{"compound": "Zr3Hf", "space_group": "Pm-3m", "method": "PBEsol", "enthalpy of formation [eV per atom]": 0.04}
{"compound": "SnAuLi2", "space_group": "F-43m, cubic", "system": "lattice fixed to that of Li2CuSn", "method": "LDA", "calculated band gap E_g [eV]": 0.00}
{"compound": "IrRu", "space_group": "P4/mmm, tetragonal", "method": "r2SCAN", "resistivity ρ at 300 K [μΩ·cm]": 6.5}
{"compound": "TiMo3", "space_group": "Pm-3n, cubic", "method": "r2SCAN", "mean atomic volume [Å^3/atom]": 15.8}
{"compound": "cubic Laves phase Rh2La", "method": "PBE", "remark": "doubtful", "density of states within about 0.2 eV of the Fermi energy [states/eV per atom]": 0.533}
{"compound": "rock-salt zirconium carbide", "space_group": "Fm-3m, cubic", "method": "PBE", "density of states within about 0.2 eV of the Fermi energy [states/eV per atom]": 0.154, "Fermi-surface average of v_F [10⁵ m/s]": 5.605, "directionally averaged bare plasma frequency [eV]": 3.128, "bulk resistivity × MFP, directional mean [10⁻¹⁶ Ω m²]": 32.20}
{"compound": "WTaAl2", "space_group": "P4/mmm", "method": "PBE", "lowest zone-centre optic mode frequency (negative when imaginary) [cm^-1]": 72.72}
{"compound": "hexagonal tantalum diboride", "system": "at 8 GPa", "method": "PBE", "basal-plane ρλ [10⁻¹⁶ Ω m²]": 5.769, "ρλ along the c-axis [10⁻¹⁶ Ω m²]": 5.583}
{"compound": "CaF2-type cobalt disilicide", "system": "uniaxial [001] strain of -1%", "method": "GFN1-xTB (tight binding)", "strain energy per atom [meV atom⁻¹]": 0.418, "uniaxial tensile stress (negative in compression) [GPa]": -1.016}
{"compound": "AlB2-type zirconium diboride", "system": "at 2.5 GPa", "method": "PBEsol", "remark": "without LO-TO splitting", "highest phonon wavenumber at q = 0 (without LO–TO splitting) [cm^-1]": 798}
{"compound": "anti-rutile dititanium nitride", "system": "uniaxial [110] strain of +1.6%", "method": "PBEsol", "strain averaged over the two transverse directions [%]": -0.300}
{"compound": "ordered Cd0.5Zn0.5Te", "space_group": "P-4m2, tetragonal", "method": "r2SCAN", "directionally averaged hole effective mass (harmonic mean) [m₀]": 0.217}
{"compound": "rhombohedral potassium niobate", "space_group": "R3m, rhombohedral", "system": "(0001) plane strained biaxially by -1.5%", "method": "PBEsol", "electron effective mass m* [m₀]": 0.58}
{"compound": "ordered Mg0.5Zn0.5O", "space_group": "P3m1, trigonal", "system": "+2% biaxial (0001) strain at constant perpendicular cell length", "method": "rigid-ion Morse (force field)", "strain energy per atom [meV atom⁻¹]": 8.866, "direction-averaged in-plane stress σ_ip (positive for tension) [GPa]": 5.718}
{"compound": "Al2GaScN4", "space_group": "P4mm, tetragonal", "method": "SevenNet-l3i5+D3(BJ) (machine-learned potential)", "bulk elastic modulus [GPa]": 226}
{"compound": "B2 W0.5Mo0.5", "space_group": "Pm-3m, cubic", "method": "revPBE", "mean atomic volume [Å^3/atom]": 16.2}